Simulation summary

Q: What does r2SCAN give for the monoclinic V$_3$S$_4$(1 1 0) surface (C2/m, no. 12) (thickness t = 6.1 Å) (remark: not the ground state; doubtful: it includes the strain energy of another functional's geometry)?
A: The surface energy is 0.9 J/m2.

Task: estimate the r2SCAN result for monoclinic Ir$_5$Co (Pm, no. 6).
Answer: density of states within about 0.4 eV of the Fermi level 1.080 states/eV per atom, spin polarisation near the Fermi level 1.60 % and largest spin moment on one atom 2.030 μB

Q: What does SOGGA give for Te-site Br (Br$_{\mathrm{Te}}$) in 1T-HfTe$_2$ (P$\bar{3}$m1, no. 164) (on 1 of 18 sublattice sites)?
A: The density of states within about 0.4 eV of the Fermi level is 0.308 states/eV per atom.

Task: estimate the r2SCAN result for the monoclinic ZrTi$_4$Ir(0 1 0) surface (C2/m, no. 12) (thickness t = 9.0 Å).
Answer: surface energy 1.9 J/m2

Q: What does r2SCAN+D3(BJ) give for the (110) surface of MgAuSb (F-43m) (9.1 Å film)?
A: The surface energy is 0.9 J/m2.

Q: What does r2SCAN give for the tetragonal CaIr$_2$Sn$_2$(1 1 0) surface (P4/nmm, no. 129) (thickness t = 6.5 Å)?
A: The surface energy is 1.1 J/m2.

Q: What does WC give for Si substituting for Al in SrGa3Al4 (P4/mmm) (1 in 16) (remark: doubtful: it includes the strain energy of another functional's geometry)?
A: The substitution energy is 0.5 eV.

Q: What does r2SCAN+rVV10 give for the trigonal CoAu$_2$CuSn$_4$(11$\bar{2}$0) surface (P3m1, no. 156) (thickness t = 4.1 Å)?
A: The density of states within about 0.2 eV of the Fermi level is 0.542 states/eV per atom.